Calculated properties

Crystal & Symmetry & Case & Method & Result \\
\hline
AuCuPdLa & #160 & 197Au Mössbauer spectroscopy & r2SCAN meta-GGA & quadrupole splitting (Au) 2.14 mm/s; field gradient Vzz (Au) 20.1 ×10²¹ V/m²; field gradient's asymmetry (Au) 0.00 \\
In$_2$AuNb & #123 & - & r2SCAN meta-GGA & field gradient Vzz (Au) 23.5 ×10²¹ V/m²; field gradient's asymmetry (Au) 0.00 \\
NiCoTe$_2$O$_6$ & #5 & - & r2SCAN+U & rms displacement at 298 K (Ni, a) 0.080 Å; rms displacement at 298 K (Ni, b) 0.099 Å; rms displacement at 298 K (Ni, c) 0.088 Å; rms displacement at 298 K (Co, a) 0.098 Å; rms displacement at 298 K (Co, b) 0.115 Å; rms displacement at 298 K (Co, c) 0.100 Å \\
LiLa(CO3)2 & C2/c & at 300 K & r2SCAN meta-GGA & lattice thermal conductivity 2.8 W/(m K); isotopically pure lattice thermal conductivity 2.8 W/(m K); lattice thermal conductivity in 100 nm grains 2.2 W/(m K); lattice thermal diffusivity 1.2 mm²/s; heat capacity weighted anharmonic linewidth percent of frequency 2.3 \\
Ga$_4$Ru$_3$Co & #123 & - & r2SCAN + SOC & orbital moments (spins along a, Co) 0.049 μB \\
NiCo & #12 & - & r2SCAN + SOC & orbital moments (spins along [1 0 −0.87], Co) 0.083 μB; orbital moments (spins along [1 0 −0.87], Ni) 0.045 μB; orbital moments (spins along [0.35 0 1], Co) 0.077 μB; orbital moments (spins along [0.35 0 1], Ni) 0.046 μB \\
a-As$_{0.29}$Te$_{0.71}$ & - & - & r2SCAN meta-GGA & static dielectric constant 24.652 \\
EuIrSi3 & I4mm & - & r2SCAN meta-GGA & rms displacement along one axis at 298 K (Eu) 0.074 Å; rms displacement along one axis at 298 K (Ir) 0.059 Å; rms displacement along one axis at 298 K (Si) 0.082 Å \\
Ir$_2$Co & #164 & - & r2SCAN meta-GGA & quadrupole coupling size (Ir) 51.5 MHz; highest NQR line (Ir) 25.7 MHz \\
Ga$_4$Zn$_3$IrCa$_2$ & #115 & 193Ir Mössbauer spectroscopy & r2SCAN meta-GGA & quadrupole splitting (Ir) -2.00 mm/s; field gradient Vzz (Ir) -13.0 ×10²¹ V/m²; field gradient's asymmetry (Ir) 0.00 \\
NiCoY$_2$C & #123 & - & r2SCAN + SOC & magnetic anisotropy constant -0.11 MJ/m³; magnetic anisotropy energy -0.057 meV per magnetic atom \\
ZnNi$_3$Ti$_2$ & #164 & - & r2SCAN meta-GGA & bulk modulus 172 GPa \\